The band of the antisymmetric C-H stretch of CH3 bonded to N (the highest in wavenumber of 3 such; one mode per cell) at the reacting site after the step O-H* + Mo(NtBu)2(NMe2)2 → O-Mo(NtBu)2(NMe2)* + HNMe2 on α-cristobalite SiO2(101) with 4.9 single silanols per nm² (1.6 nm² cell) was studied in r²SCAN+rVV10 (remark: the product may have lower forms), where its average bond length for the stretching mode equals 1.091 Å and its bond-parallel Cartesian force constant k∥ between the two bonded atoms equals 30.5 eV/Å².
Within rev-vdW-DF2, the band of the antisymmetric C-H stretch of CH3 bonded to Si (6 modes per cell) at the reacting site after the step Si-H* + SiMe3(NMe2) → Si-SiMe3* + HNMe2 on Si(100)-(2×1), with one H on each dimer atom (1.2 nm² cell) (remark: the product may have lower forms) is found to have an average bond length for the stretching mode of 1.102 Å.